compound	functional	result
Ti₂AlN(0001)/ZrTe(112̄0) interface	r2SCAN+rVV10	work of separation (WoS) 3.00 J/m2; smallest cross-interface atomic separation 2.68 Å; work function difference (Ti₂AlN minus ZrTe) 1.23 eV
LiO(101̄2)/CuRhO₂(011̄2) heterostructure	r2SCAN+rVV10 with HSE06 band edges	Ev(LiO) - Ev(CuRhO₂) -0.425 eV; Ec(LiO) - Ec(CuRhO₂) 1.65 eV